Task: estimate the r2SCAN+rVV10 shifted to the HSE06 gap result for Cs2ThBr4Cl2 (space group C2/m).
Answer: direct-transition absorption onset at α = 1 × 10⁴ cm⁻¹ 5.59 eV, calculated E_onset − E_g 0.21 eV, direct-transition absorption onset at α = 10 × 10⁴ cm⁻¹ 5.65 eV, linear absorption coefficient (direct transitions, 589 nm) 0.00 per μm and photovoltaic efficiency limit of a 0.5 μm film from direct optical transitions 0.0 %

Task: estimate the r2SCAN result for Pd5SnSi (space group P4/mmm) (remark: metallic, and in good metals electrons carry most of the heat).
Answer: electron thermal conductivity k_e at 300 K (WF law) 58 W m-1 K-1, K/G 2.61, longitudinal acoustic velocity 5.03 km s⁻¹, transverse speed of sound 2.54 km s⁻¹, average elastic wave velocity v_m 2.84 km s⁻¹, θ_D 338 K and κ_ph,min 0.90 W m-1 K-1

Task: estimate the r2SCAN shifted to the HSE06 gap result for LiScTeS4 (space group Imma).
Answer: calculated E_onset − E_g 0.82 eV, direct-transition absorption onset at α = 10 × 10⁴ cm⁻¹ 2.20 eV, linear absorption coefficient (direct transitions, 589 nm) 3.0 per μm and photovoltaic efficiency limit of a 0.5 μm film from direct optical transitions 11.3 %

Task: estimate the r2SCAN+U result for SnVO4 (space group I4_1md).
Answer: shear modulus 103 GPa, modulus of elasticity 266 GPa, Poisson's ratio ν 0.30, ρ_calc 5.90 g/cc, modulus of hydrostatic compression 214 GPa and Ranganathan–Ostoja-Starzewski anisotropy index 1.4

Task: estimate the r2SCAN result for TiFe3Si2 (space group P-3m1).
Answer: titanium 3d occupation number per atom 3.0, centroid of the occupied Ti 3d PDOS (E_VBM = 0) -3.17 eV, iron 3d occupation number per atom 7.1, centroid of the occupied Fe 3d PDOS (E_VBM = 0) -2.36 eV, silicon 3p occupation number per atom 2.9 and centroid of the occupied Si 3p PDOS (E_VBM = 0) -5.19 eV

Q: What does r2SCAN give for Mg17Ga12 (space group I-43m)?
A: The Drude plasma energy ħΩ_p is 3.99 eV, the rms Fermi velocity ⟨v_F²⟩^(1/2) is 5.88 ×10⁵ m/s and the bulk resistivity × electron mean free path is 20.1 ×10⁻¹⁶ Ω m².

Task: estimate the r2SCAN shifted to the HSE06 gap + SOC result for Li8PoO6 (space group R-3).
Answer: direct-transition absorption onset at α = 1 × 10⁴ cm⁻¹ 3.73 eV, calculated E_onset − E_g 0.15 eV, direct-transition absorption onset at α = 10 × 10⁴ cm⁻¹ 3.73 eV, linear absorption coefficient (direct transitions, 589 nm) 0.00 per μm and photovoltaic efficiency limit of a 0.5 μm film from direct optical transitions 0.5 %

Q: What does r2SCAN give for AgBi2TeO8 (space group C2/m)?
A: The real part ε_1 of the complex permittivity for 633 nm light is 2.5 and the ε_2 at 633 nm is 3.1.

Task: estimate the r2SCAN result for CaPd3Au (space group Imma).
Answer: average volume per atom 19 Å³/atom

Q: What does r2SCAN+U give for Ho2CuB4O10 (space group P2_1/c)?
A: The average QTAIM atomic volume of Ho is 12.5 Å³, the average QTAIM atomic volume of Cu is 8.9 Å³, the average QTAIM atomic volume of B is 1.2 Å³ and the average QTAIM atomic volume of O is 11.4 Å³.

Task: estimate the r2SCAN result for tricopper silicide (space group I4/mmm).
Answer: average volume per atom 12 Å³/atom

Task: estimate the r2SCAN+rVV10 result for Cs2PtBr4Cl2 (space group I4/mmm).
Answer: average QTAIM atomic volume of Cs 35.6 Å³, average QTAIM atomic volume of Pt 15.4 Å³, average QTAIM atomic volume of Br 34.4 Å³ and average QTAIM atomic volume of Cl 30.1 Å³